{"formula": "TiN(111) with a complete NH monolayer at the would-be N positions", "case": "F atom (in ClF, which has no bond to the surface; bonded to Cl) of reacted ClF3 (split into ClF2 (on Ti) and F (on Ti)), adsorbed at a surface density of 1.08 × 10¹⁴ per cm²", "xc": "r2SCAN+rVV10", "remark": "an idealized termination; other products may be lower", "bond length d(F-Cl) [Å]": 1.70, "Δz above the uppermost heavy atom of the adsorbate-free surface [Å]": 3.5}